Computed values

β-Si3N4(0001) with 6.0 NH2 and 6.0 NH per nm², etch step (*N)2(*NH)SiF + HCOOH(g) → (*N)2SiF(OCHO)···*NH2 (HCOOH adding across the Si-N back bond (to *NH)), 1.50 nm² cell
functional: transition-state theory on RPBE//r2SCAN+rVV10
remark: r2SCAN+rVV10 missed its lab check on barriers; a lower path may exist
log10 of the rate of passing over the activation barrier in s⁻¹ per available site, gas reactant at 1 Torr, 25 °C: -21.6
log10 of the rate of passing over the activation barrier in s⁻¹ per available site, gas reactant at 1 Torr, 250 °C: -12.2
log10 of the rate of passing over the activation barrier in s⁻¹ per available site, gas reactant at 1 Torr, 600 °C: -7.1
log10(k/s⁻¹) from the adsorbed state at 25 °C: -12.0

Rh (Fm3̄m), substitutional Co on the Rh site at the 1/2⟨110⟩ 60° dislocation, b = 1/2⟨110⟩, line direction ⟨110⟩, slip plane (111), defect spacing of 8.0 Å along the line
functional: PBEsol
remark: the same calculation in r2SCAN missed its lab check in other metals
binding energy to the dislocation (positive = attractive): 0.34 eV

a-In–Ga–Zn–O with cation ratio In:Ga:Zn = 5:1:3, O atom (bonded to 4 In; 2.29 Å from the defect) at interstitial H (charge -1; as H on metal; nearest metals In at 1.9 Å, In at 1.9 Å, In at 2.5 Å, In at 2.8 Å and Zn at 3.3 Å)
functional: HSE06 on r2SCAN geometries
remark: such values missed their lab check; a learned potential made the glass; usually not the lowest form at this charge; the sign means little, as η is near 1
nuclear quadrupole coupling constant C_Q of ¹⁷O: 3.55 MHz

initially bare Cu(110), after adsorbing 2.8 H per nm², 0.72 nm² cell
functional: r2SCAN+rVV10
remark: this method missed its lab check on level shifts
electron work function: 4.52 eV
work function change relative to the unmodified surface: -0.03 eV

Si₀.₅Ge₀.₅(100)-(2×1) slab with every dimer atom bonded to a single H, etch step (*Ge)(*GeH)(*Si)SiF + HF(g) → (*Ge)(*Si)SiF2 + *GeH2 (HF breaking the Si-Ge dimer bond), four-coordinate silicon site, initial bond distances 1.61 Å to fluorine, 2.36 Å to silicon, 2.39 and 2.45 Å to germanium, 1.22 nm² cell
functional: transition-state theory on rev-vdW-DF2//r2SCAN+rVV10
remark: r2SCAN+rVV10 missed its lab check on barriers; one random arrangement of the alloy
log10 of the rate of passing over the activation barrier in s⁻¹ per available site, gas reactant at 1 Torr, 25 °C: -12.6
log10 of the rate of passing over the activation barrier in s⁻¹ per available site, gas reactant at 1 Torr, 250 °C: -5.8
log10 of the rate of passing over the activation barrier in s⁻¹ per available site, gas reactant at 1 Torr, 600 °C: -2.1
log10(k/s⁻¹) from the adsorbed state at 25 °C: -8.1
log10(k/s⁻¹) from the adsorbed state at 250 °C: 0.7
log10(k/s⁻¹) from the adsorbed state at 600 °C: 5.4

O(2×2)/Ru(0001) surface with hcp-site O at 1/4 ML coverage, C atom (bonded to 3 H and Ga; C-Ga 2.03 Å) of intact adsorbed GaMe3, adsorption density 0.99 nm⁻²
functional: RPBE ΔSCF on r2SCAN+rVV10 geometries
remark: its lab check passed, but had no case like this; at best metastable, as a reacted form is lower
C 1s core-level binding energy relative to EF (calibrated against one experimental peak): 282.85 eV

the reaction Ti(CH3CH(CH2)CH3)Cl3* → Ti(CH3C(CH2)CH3)Cl3* + H* on Al-terminated γ-TiAl(110)
functional: RPBE//rev-vdW-DF2
remark: further bonds break past the saddle
activation barrier relative to the adsorbed reactant: 0.76 eV

a-InGaZnO₄ (cooling rate 270 K/ps), O atom (bonded to 1 In, 2 Ga and 1 Zn; to 1 In and 2 Ga without the defect; 3.03 Å from the defect) at an O vacancy (charge 0; the missing O was bonded to 1 In and 2 Ga; nearest metals Ga at 1.4 Å, Ga at 1.5 Å, In at 2.3 Å, In at 3.3 Å and In at 3.7 Å)
functional: r2SCAN
remark: such values missed their lab check; a learned potential made the glass; includes a lasting rearrangement of the glass
nuclear quadrupole coupling constant C_Q of ¹⁷O: 3.14 MHz
electric field gradient asymmetry parameter: 0.87

dissociation of adsorbed AlClF₂ into adsorbed AlClF and F on the Al/Rh-terminated RhAl(110) surface
functional: r2SCAN+rVV10//rev-vdW-DF2
remark: this method puts whole depositions too far uphill
ΔE_rxn (species adsorbed separately): 0.62 eV

4H-SiC (P63mc), B on Si's site, 4H polytype, charge -1, C3v symmetry, local vibrational mode: the 2nd highest of 3, 2-fold degenerate, in a phonon gap
functional: PBEsol at r2SCAN's lattice
remark: its lab check passed, but had no case like this
vibrational frequency in the harmonic approximation: 692 cm^-1

Cu_4 on Si(100)-(2×1) fully terminated by H at one H per dimer atom, not reacted with the substrate
functional: r2SCAN+rVV10
remark: this method missed its lab check; an atom lies within the surface; rests on an intact structure that is metastable against reacting with the surface; the flat form isn't level
energy of the heaped or upright form less the flat-lying form: 0.18 eV

CoW₃B₃ (Cmcm), r²SCAN geometry, a < b < c setting
functional: PBEsol + Boltzmann transport with a constant relaxation time
remark: the same calculation in r2SCAN missed its lab check on Hall coefficients for a constant mean free path; the mean Hall coefficient's sign depends on the scattering that is assumed
ordinary low-field Hall coefficient RH for B ∥ a at 295 K (negative for electrons): 5.01 ×10⁻¹⁰ m³/C
ordinary low-field Hall coefficient RH for B ∥ b at 295 K (negative for electrons): 0.891 ×10⁻¹⁰ m³/C
low-field ordinary Hall coeff. (295 K, B ∥ c, n-type negative): -7.26 ×10⁻¹⁰ m³/C
ordinary RH at 295 K (low-field limit, directional average, negative if electron-like): -0.451 ×10⁻¹⁰ m³/C

gas-phase ion-pair formation e⁻ + n-C6H14 → CH3CH2CH2CH2CH2⁺ (rearranged) + CH3⁻ + e⁻, parent molecule: hexane
functional: ωB97M-V//ωB97X-D3(BJ)
remark: not checked against measurements
thermochemical threshold at 0 K: 10.57 eV

gaseous Mo(SiMe3)F4, name: tetrafluoro(trimethylsilyl)molybdenum
functional: ωB97M-V//ωB97X-D3(BJ)
remark: not checked against measurements
adiabatic electron affinity: 2.95 eV

Ca,Mo co-doped antipolar orthorhombic Pbca HfO₂ with 6.25% Ca and 6.25% Mo on the cation sites, unstressed, disorder represented by a single Hf₂₈Ca₂Mo₂O₆₄ quasirandom cell
functional: r2SCAN+rVV10
remark: not checked against measurements
relative energy (polar Pca2_1 phase = 0): -15.4 meV per formula unit

reaction NiCp(NO)* → Ni(cyclo[CCHCHCHCH])(NO)* + H* on Al/Ni-terminated NiAl(110)
functional: r2SCAN+rVV10//rev-vdW-DF2
remark: this method puts whole depositions too far uphill
ΔE_rxn (species adsorbed separately): 0.65 eV